Simulation summary

* freestanding ZrO2 membrane with (100) faces and 6 cation layers, derived from the monoclinic P21/c polymorph, 2 O replaced by 2 F apiece on each surface per 28 Å² cell: one-shot HSE06 on r²SCAN+rVV10 orbitals and geometries (remark: this method missed its lab check; the k-mesh can miss a band edge) ionization energy (IE) from the bulk VBM to the mean vacuum level of the two faces 8.48 eV
* t-HfO2 (112) slab in vacuum (P42/nmc, 8 cation layers), indices for (a, b, c) = (3.6, 3.6, 5.2) Å, 4 H2O(ads) per 36 Å² on each side: r²SCAN+rVV10 (remark: the same calculation in HSE06 missed its lab check; it may have no barrier to the lower form; some molecules are loosely bound and turn easily; sensitive to the arrangement of H; only metastable; the k-mesh can miss a band edge) ionization energy (IE) from the bulk VBM to the mean vacuum level of the two faces 6.30 eV
* free-standing (101) slab of polar orthorhombic (Pca21) Hf0.5Zr0.5O2 with 8 cation layers, P ∥ c, alt. Hf/Zr planes, F⁻ ads. on (+) face, O swapped for F on (−) face, 2 each per 37 Å²: r²SCAN+rVV10 (remark: not checked against measurements; it may have no barrier to the lower form; only metastable; the k-mesh can miss a band edge) ionization potential of the positively poled surface 5.95 eV, ionisation potential at the negatively polarised face 7.10 eV, electron affinity (positive polarization face) 2.18 eV, electron affinity χ of the negatively poled surface 3.33 eV, theoretical VBM–CBM gap (counting any surface states) 3.77 eV